Calculated properties

## Sb on a Si site at the Σ5 (310)[001] symmetric tilt grain boundary of CaF2-type CoSi₂, site of lowest segregation energy, one solute atom per 0.89 nm²
r²SCAN results
smallest Sb-Co spacing around the Sb solute: 2.44 Å
smallest Sb-Si spacing around the Sb solute: 2.65 Å
Bader charge of the antimony solute: 0.30 e
atomic volume of the Sb solute (Voronoi): 16.3 Å³

## Si-site Sb at the coincidence heterointerface of CoSi₂(111) (Si termination) with Ru(0001), minimum-energy site, one solute / 0.86 nm², 7:13 surface supercell match, θ = 5.2°, Ru strains 2% and 2%
r²SCAN results
remark: an idealized interface, with no sites tried inside the Ru
smallest Sb-Co spacing around the Sb solute: 2.43 Å
smallest Sb-Si spacing around the Sb solute: 2.71 Å
Bader charge of the antimony solute: 0.30 e
atomic volume of the Sb solute (Voronoi): 15.7 Å³